First-principles data

alpha-quartz silicon dioxide, vacancy on the O sublattice (V_O), charge -1, spin 1/2, about C1 symmetry, nucleus: Si with 3 O at 1.67 to 1.70 Å and 1 Si at 2.43 Å, with the most spin by r2SCAN on HSE06 geometries (remark: a lower, rearranged state exists) → spin density integrated over the atom's Voronoi cell 0.376 electrons
c-elemental silicon, C–vacancy pair (C_Si–V_Si), charge +1, spin 1/2, about C3v symmetry, nucleus: Si with 4 Si at 2.35 to 2.36 Å, 4.06 Å from the atom with the most spin, mean of 3 alike by r2SCAN on HSE06 geometries (remark: sensitive to the k-mesh) → spin density integrated over the atom's Voronoi cell 0.000 electrons
monoclinic hafnium dioxide (#14), Zr dopant on a Hf site (Zr_Hf), charge -1, spin 1/2, about C1 symmetry, nucleus: Hf with 7 O at 2.03 to 2.24 Å, 3.34 Å from the atom with the most spin by PBEsol on HSE06 geometries → spin density integrated over the atom's Voronoi cell 0.055 electrons
beta-trisilicon tetranitride, P–vacancy defect pair (P_Si–V_N), charge +1, spin 1/2, on the N site with 3 Si at a mean 1.74 Å, about C1 symmetry, nucleus: Si with 4 N at 1.73 Å, 5.89 Å from the atom with the most spin by DD-PBE0 on HSE06 geometries (remark: this charge is never the stable one) → spin density integrated over the atom's Voronoi cell 0.008 electrons
hafnium orthosilicate (HfSiO4) (#141), B dopant on a Si site (B_Si), charge 0, spin 1/2, about Cs symmetry, nucleus: Si with 4 O at 1.62 to 1.63 Å, 3.2 Å from the atom with the most spin by DFT-HSE06 → spin density integrated over the atom's Voronoi cell 0.000 electrons
indium gallium zinc oxide (InGaZnO4) (#10), Os dopant on a Ga site (Os_Ga), Ga and Zn ordered in rows, charge +2, spin 1/2, about Cs symmetry, nucleus: In with 6 O at 2.13 to 2.26 Å, 3.68 Å from the atom with the most spin, mean of 2 alike by DFT-HSE06 → spin density integrated over the atom's Voronoi cell 0.003 electrons, s-orbital spin population in the atom's PAW sphere 0.001 electrons, p-orbital spin population in the atom's PAW sphere 0.002 electrons, integrated d spin density inside the atomic PAW sphere 0.001 electrons
4H-carborundum, Ni dopant on a Si site (Ni_Si), 4H polytype, charge 0, spin 1, on the hexagonal site of Si, about Cs symmetry, nucleus: Si with 4 C at 1.88 to 1.89 Å, 3.1 Å from the atom with the most spin, mean of 2 alike by PBEsol on HSE06 geometries → spin density integrated over the atom's Voronoi cell 0.016 electrons
hafnium zirconate (HfZrO4) (#7), vacancy on the O sublattice (V_O), polar orthorhombic phase, Hf and Zr in alternate (001) planes, charge +1, spin 1/2, on the O site with 1 Hf and 2 Zr at a mean 2.11 Å, about C1 symmetry, nucleus: Hf with 6 O at 2.03 to 2.18 Å, 3.92 Å from the atom with the most spin by r2SCAN on HSE06 geometries → spin density integrated over the atom's Voronoi cell 0.175 electrons
monoclinic ZrO2 (P21/c), N on O's site next to interstitial H, charge -1, spin 1/2, on the O site with 3 Zr at a mean 2.09 Å, about C1 symmetry, nucleus: Zr with 6 O at 2.13 to 2.28 Å, 1 N at 2.17 Å and 1 H at 2.41 Å, with the most spin by DD-PBE0 on HSE06 geometries (remark: this charge is never the stable one) → spin density integrated over the atom's Voronoi cell 0.289 electrons
zinc blende SiGe, interstitial Fe (Fe_i), an ordered alloy, charge +1, spin 3/2, about C3v symmetry, nucleus: Si with 4 Ge at 2.40 Å, 4.58 Å from the atom with the most spin, mean of 6 alike by PBEsol on HSE06 geometries → spin density integrated over the atom's Voronoi cell 0.008 electrons
zinc-blende InP (F-43m), O on P's site, charge 0, spin 1/2, about Td symmetry, nucleus: In with 1 O at 2.31 Å and 3 P at 2.58 to 2.59 Å, 2.31 Å from the atom with the most spin, mean of 4 alike by DD-PBE0 on HSE06 geometries → spin density integrated over the atom's Voronoi cell 0.083 electrons